Calculated properties

crystal	system	method	remark	result
gaseous SnCl2(py)	name: dichloro(pyridine)tin	G0W0@ωB97X-D3(BJ)//ωB97X-D3(BJ)	not checked against measurements	binding energy of occupied level 20 (counted from the highest, with levels of like energy grouped) 25.3 eV; binding energy of occupied level 21 (counted from the highest, with levels of like energy grouped) 26.3 eV; binding energy of occupied level 22 (counted from the highest, with levels of like energy grouped) 30.4 eV
gaseous SnMe3(dmp)	name: (3-dimethylaminopropyl)trimethyltin	G0W0@ωB97X-D3(BJ)//ωB97X-D3(BJ)	not checked against measurements	binding energy of occupied level 20 (counted from the highest, with levels of like energy grouped) 28.6 eV